First-principles data

With MACE-MPA-0 (machine-learned potential), we obtain for a neutral P vacancy in La3PSe2 [Immm] (30-atom supercell, elemental reference states) a defect formation enthalpy ΔHf of 3.98 eV. With DFT-LDA, we obtain for CrGaMn [Fmm2] an electronic density of states near the Fermi level (within about 0.4 eV) of 0.731 states/eV per atom.